Simulation summary

* Ga2SeS, neutral S on the Se site in a sheet, 36-atom supercell, elemental reference states: r2SCAN E_f -0.25 eV
* W3MoS5Se3 (Pm), neutral S-on-Se antisite (next to 3 W), 24-atom cell: GFN1-xTB (tight binding) (remark: doubtful: it relaxed to a cell whose proportions differ from the given one's by over 8%) calculated largest gap near E_F 1.540 eV, calculated energy gap between occupied and unoccupied states 1.540 eV
* FeNiB2(010) surface (Pmc21), 11.7 Å thick film: PBEsol net magnetization 0.19 μB/atom
* HfZrO4(001) surface (P21), 5.3 Å thick film: PBE γ_surf 1.94 J/m²
* TiO2(001) surface (Pnma), 18.1 Å thick film: MACE-MPA-0 (machine-learned potential) γ_surf 0.84 J/m² [experiment: TiO2 (rutile, P42/mnm): mean surface energy = 2.2 J/m² (calorimetry)]
* face-centered cubic Co(001) surface, 14.1 Å thick film: MEAM (force field) γ_surf 2.28 J/m² [experiment: Co (Fm-3m): mean surface energy = 2.282 J/m² (high temperature, near melting point)]
* Zn3CdTe2Se2 (Cmm2): r2SCAN atomic volume 27.1 Å^3/atom
* TaVP2(100) surface (Imm2), 8.0 Å thick film: PBE calculated E_g 0.00 eV
* NbS2, freestanding sheet: GFN1-xTB (tight binding) electronic DOS in a window of about ±0.4 eV centered on the Fermi energy 0.909 states/eV per atom
* 2H delafossite CuInO2, neutral Cu vacancy, 32-atom host supercell: PBE cell spin magnetic moment 1 Bohr magnetons, largest local spin magnetic moment μ_spin 0.116 Bohr magnetons
* ZrTi2N3 (P2/m), neutral N vacancy (site 1 of 4), 24-atom cell: PBEsol average nearest-neighbor outward relaxation at the defect site 0.061 Å, maximum host-atom displacement Δr_max 0.110 Å
* hcp Cd(0001) surface (P63/mmc), 11.3 Å thick film: PBEsol γ_surf 0.30 J/m² [experiment: Cd (phase not stated): mean surface energy = 0.675 J/m² (563 to 573 K)]
* RbKLa2Mg4O8 (I4/mmm): PBE (remark: doubtful: it includes the strain energy of another functional's geometry) energy relative to the composition-weighted average of KLaMg2O4 and RbLaMg2O4 in their P4/mmm forms 2.575 meV per atom
* InGaSb2(100) surface (Pmn21), 6.7 Å thick film: r2SCAN VBM depth below vacuum 4.85 eV
* Sn3Ge5 (P-43m): PBEsol ΔH_f 0.03 eV per atom
* 3C-GaP: PBEsol+D3 v_L (polycrystal) 6.180 km s⁻¹, S-wave velocity of the polycrystalline material 3.492 km s⁻¹, Θ_D (elastic) 423.9 K [experiment: longitudinal speed of sound = 6.33 km/s, transverse speed of sound = 3.75 km/s, Debye temperature = 446 K (300 K)]
* MgAl7 (R-3m): PBE electronic DOS in a window of about ±0.2 eV centered on the Fermi energy 0.372 states/eV per atom
* tausonite (SrTiO3): PBE0 calculated E_g 4.09 eV [experiment: band gap = 3.3 eV (perovskite)]
* InGaAlAs3(100) surface (Imm2), 10.3 Å thick film: LDA VBM depth below vacuum 5.06 eV
* Ga6P5N (P31m): PET-OMat-S (machine-learned potential) atomic volume 19.1 Å^3/atom
* Sb6SSe4Te4 (Cm), neutral Sb vacancy (site 1 of 4), 30-atom host supercell: r²SCAN+D4 calculated largest gap near E_F 0.314 eV, calculated energy gap between occupied and unoccupied states 0.000 eV
* La3PTe2 (I4/mmm): PBE+D3 calculated E_g 0.00 eV
* TiGeO4(010) surface (Cmmm), 6.4 Å thick film: r2SCAN VBM depth below vacuum 8.22 eV
* Ni8GeSi3 (Pm), Zn at the Ni position (site 5 of 8), on 1 of 16 sublattice sites: rev-vdW-DF2 (remark: doubtful: it includes the strain energy of another functional's geometry) substitutional energy 1.33 eV
* LiNbO3-type MgSiO3: r2SCAN ΔH_f -2.90 eV per atom [experiment: MgSiO3 (I): formation enthalpy = -1548.9 kJ/mol (298.15 K, HF solution calorimetry)]
* Ag2GeS3 (Cmc21), (010) surface, 3.5 Å film: PBEsol conduction band minimum below the vacuum level 3.89 eV
* CuP2 (P21/c), neutral P vacancy (5-fold site), 24-atom host supercell: r2SCAN average nearest-neighbor outward relaxation at the defect site -0.083 Å, maximum host-atom displacement Δr_max 1.216 Å
* InAuNiSn(11-20) surface (P3m1), 6.3 Å thick film: vdW-DF2 (remark: doubtful: it includes the strain energy of another functional's geometry) γ_surf 0.62 J/m²
* WMo3Te8 (P-6m2), neutral Te vacancy (site 4 of 4), 36-atom host supercell: vdW-DF-cx cell spin magnetic moment 2 Bohr magnetons, largest local spin magnetic moment μ_spin 0.623 Bohr magnetons
* NiAl, (11-20) film, about 8 Å thick ({110} on the underlying cubic axes): rev-vdW-DF2 calculated E_g 0.00 eV
* GaBS2 (P-6m2), C at the B position, ε_biaxial = -1.2%, strain plane (0001) in the ordered-cell basis, C doping level 12.5%: LDA (remark: doubtful: the moment doesn't fit the electron count, so bands are partly filled on this k-mesh) cell spin magnetic moment 0.872 Bohr magnetons, largest local spin magnetic moment μ_spin 0.461 Bohr magnetons
* InAlSe3 (Cc): PBEsol compression modulus 27 GPa